Calculated properties

Ba2Pd4SbBi3 (C222) was studied in DFT-LDA, where its electronic DOS in a window of about ±0.4 eV centered on the Fermi energy equals 0.521 states/eV per atom.

Ag3Pd5 (Imm2) was studied in r2SCAN meta-GGA, where its electronic DOS in a window of about ±0.4 eV centered on the Fermi energy equals 0.835 states/eV per atom and its ΔH_mix from the P63/mmc end members Ag and Pd equals -57.53 meV atom⁻¹.

A substitutional vanadium impurity at the Nb site in 1T-niobium disulphide (1 out of 9) was studied in rVV10, where its electronic DOS in a window of about ±0.4 eV centered on the Fermi energy equals 0.518 states/eV per atom, its spin polarization near the Fermi level equals 1.84 % and its max. atomic spin moment m_s equals 1.340 Bohr magnetons.

Mn_Si in Mn5Si3-type Y5Si3 (1 out of 12) was studied in DFT (PBEsol), where its electronic DOS in a window of about ±0.4 eV centered on the Fermi energy equals 0.781 states/eV per atom, its spin polarization near the Fermi level equals -8.06 %, its total spin magnetic moment of the cell equals 1.169 Bohr magnetons and its max. atomic spin moment m_s equals 2.769 Bohr magnetons.

Within r2SCAN meta-GGA, PtRh2S4 (I41/amd) is found to have an electronic DOS in a window of about ±0.4 eV centered on the Fermi energy of 0.514 states/eV per atom.

N_C in MgScZr2C (P4/mmm) (1 out of 6) was studied in DFT (PBEsol), where its electronic DOS in a window of about ±0.4 eV centered on the Fermi energy equals 0.687 states/eV per atom.

Within DFT-LDA, C substituting for Se in 2H-TaSe2 (P63/mmc) (1 in 16) (remark: doubtful: the cells may differ in a second way, such as a distortion that only some of them made, so their differences needn't come from the stated change) is found to have an electronic DOS in a window of about ±0.4 eV centered on the Fermi energy of 0.496 states/eV per atom.

Within r2SCAN+D3(BJ), Se_Te (site 1 of 3) in Hf2TiTe6 (P-3m1) (1 out of 24) is found to have an electronic DOS in a window of about ±0.4 eV centered on the Fermi energy of 0.300 states/eV per atom.

Ba2La2CuAgO8 (Amm2) was studied in vdW-DF-C09, where its electronic DOS in a window of about ±0.4 eV centered on the Fermi energy equals 0.259 states/eV per atom.

Y5Se5S2 (C2/m) was studied in r2SCAN+SOC, where its electronic DOS in a window of about ±0.4 eV centered on the Fermi energy equals 0.185 states/eV per atom.

Y substituting for Sc in ScPdSi (P31m) (1 in 9) was studied in r2SCAN meta-GGA, where its electronic DOS in a window of about ±0.4 eV centered on the Fermi energy equals 0.492 states/eV per atom.

P substituting for Se (site 5 of 5) in Ta2Pt2Se5Te3 (P3m1) (1 in 20) was studied in r2SCAN+D3(BJ), where its electronic DOS in a window of about ±0.4 eV centered on the Fermi energy equals 0.384 states/eV per atom.